{"compound": "corundum (aluminum oxide)", "system": "Fe on the Al site, charge 0, spin 5/2, about C3 symmetry, nucleus: Al with 6 O at 1.85 to 1.97 Å, 3.56 Å from the atom with the most spin, mean of 3 alike", "method": "DD-PBE0 on HSE06 geometries", "remark": "the isotropic part lacks core polarization", "isotropic ²⁷Al HFCC [MHz]": 0.72, "axial hyperfine coupling constant b of ²⁷Al with A∥ = a + 2b [MHz]": 0.48}
{"compound": "wurtzite AlN", "space_group": "P63mc", "system": "vacancy of N next to interstitial H, charge -1, spin 1/2, about C1 symmetry, nucleus: Al with 1 H at 1.65 Å and 3 N at 1.94 to 1.96 Å, 3.08 Å from the atom with the most spin, mean of 2 alike", "method": "r²SCAN on HSE06 geometries", "remark": "the isotropic part lacks core polarization", "isotropic ²⁷Al HFCC [MHz]": 98.9, "axial hyperfine coupling constant b of ²⁷Al with A∥ = a + 2b [MHz]": 10.1}